We ran PBE on B3 OZn (biaxial ε∥ = +1.5%, (001) plane) and found that its strain energy per atom is 1.060 meV/atom and its mean in-plane stress (negative in compression) is 1.225 GPa.